Computed values

GdLuAl₂O₆ (Pmn2₁, #31), hydrogen interstitial / DFT-r2SCAN / binding energy of one added H atom -3.37 eV / volume that one added H atom takes up 3.0 Å³ / change of the cell's net moment with one H atom added -1 μB
KPdAs₂ (P2/m, #10), hydrogen interstitial / r²SCAN+rVV10 / binding energy of one added H atom -0.46 eV / volume that one added H atom takes up 6.9 Å³ / change of the cell's net moment with one H atom added 0.00 μB
RbNaCdTe₂ (Cmc2₁, #36), hydrogen interstitial / r²SCAN+rVV10 / binding energy of one added H atom -1.75 eV / volume that one added H atom takes up 10.0 Å³ / change of the cell's net moment with one H atom added 1 μB
U₃Pt₄ (R-3, #148), hydrogen interstitial / DFT-r2SCAN / binding energy of one added H atom -0.02 eV / volume that one added H atom takes up 3.7 Å³ / change of the cell's net moment with one H atom added -0.22 μB
LaAg₇Zn₅ (Imm2, #44), hydrogen interstitial / DFT-r2SCAN / binding energy of one added H atom -0.27 eV / volume that one added H atom takes up 2.6 Å³ / change of the cell's net moment with one H atom added 0.00 μB
Cr3Si-type Nb₃Sb, hydrogen interstitial / DFT-r2SCAN (remark: in a cell of 8 atoms) / binding energy of one added H atom 0.23 eV / volume that one added H atom takes up 2.7 Å³
Mo₃ReSi₈ (Pmn2₁, #31), hydrogen interstitial / DFT-r2SCAN / binding energy of one added H atom -1.38 eV / volume that one added H atom takes up 3.4 Å³ / change of the cell's net moment with one H atom added 0.00 μB
TiWC₂ (P6₃/mmc, #194), hydrogen interstitial / DFT-r2SCAN / binding energy of one added H atom -1.39 eV / volume that one added H atom takes up 2.4 Å³ / change of the cell's net moment with one H atom added 0.00 μB
ScZrN₂ (I4₁/amd, #141), hydrogen interstitial / revTPSS (remark: in a cell of 16 atoms) / binding energy of one added H atom -1.53 eV / volume that one added H atom takes up 3.2 Å³
Ni₂₄Ru₃OsZn₄ (P4/mmm, #123), hydrogen interstitial / DFT-r2SCAN / binding energy of one added H atom -0.10 eV / volume that one added H atom takes up 1.8 Å³ / change of the cell's net moment with one H atom added -0.85 μB / net moment lost on adding one H atom 0.85 μB
Zr₁₄N₁₉ (Cmcm, #63), hydrogen interstitial / DFT-r2SCAN / binding energy of one added H atom 1.19 eV / volume that one added H atom takes up 2.0 Å³ / change of the cell's net moment with one H atom added 0.00 μB
LiBeSnPN4 (I-4), interstitial H / DFT-r2SCAN / binding energy of one added H atom -2.17 eV / volume that one added H atom takes up 7.9 Å³